## orthorhombic Ca5Al2Sb6 (Pbam), Se dopant on a Sb site, 4h site at (0.16, 0.09, 0.5)
DD-RSH-CAM results
remark: further charges may be stable
transition level above valence band (+1/0): 0.60 eV
transition level below conduction band (+1/0): 0.02 eV

## orthorhombic bismuth tantalate (Pnna), (100) facet, outermost layer 2 O, subsurface TaO2
r2SCAN results
tensile surface stress averaged over directions: 0.3 N/m

## tetragonal Cd4Te2SeS (I-42m), (001) facet, outermost layer half a plane of Cd, subsurface 2 Te, from the bulk band edges
r²SCAN+rVV10 results
electron affinity: 4.42 eV

## rhombohedral In6WO12 (R-3), (0001) facet, outermost layer 3 O, subsurface 3 O and 3 In, from the bulk band edges
r2SCAN results
electron affinity: 4.62 eV